compound & symmetry & functional & density of states within about 0.4 eV of the Fermi level [states/eV per atom] \\
\hline
RhZn7 & Fm-3m & optB86b-vdW & 0.342 \\